| crystal | symmetry | case | theory | remark | computed band gap [eV] | experiment |
|---|---|---|---|---|---|---|
| Cu3AsSeS3 | Aem2, No. 39 | - | r2SCAN | - | 0.00 | - |
| Sr2LuFeO6 | Fm-3m, No. 225 | biaxial ε∥ = -1%, (001) plane | TM | not the ground state | 0.32 | - |
| La4Zn4InSn3 | Pm, No. 6 | - | LDA | - | 0.00 | - |
| Fe2Si | P4/mmm, No. 123 | non-spin-polarized | r²SCAN-L | - | 0.00 | - |
| LiFeI4 | P2/m, No. 10 | AFM, alternating (001) planes | HSE03 | doubtful: a label or description may not fit the structure that was computed | 0.82 | - |
| Cu4AlInS6 | Cm, No. 8 | -2% strain applied along the [001] axis | LDA | - | 0.00 | - |
| C6Al2Cl10N2S4 | P-1, No. 2 | - | HISS | - | 1.68 | - |
| YLuAu6 | Pmm2, No. 25 | - | HSE06 | - | 0.00 | - |
| CuAlSe2 | R3m, No. 160 | - | HSE06 | - | 0.22 | CuAlSe2 (chalcopyrite, I-42d): band gap 2.71 eV |
| MgMnRh2 | Fm-3m, No. 225 | with the lattice vectors of MgTaRh2 | BLYP | - | 0.00 | - |
| CrPd3Au | C2/c, No. 15 | non-spin-polarized | r²SCAN-L | - | 0.00 | - |
| C10H10Cl4N2Pt | C2/m, No. 12 | at 2 GPa | r²SCAN+D3(BJ) | - | 1.09 | - |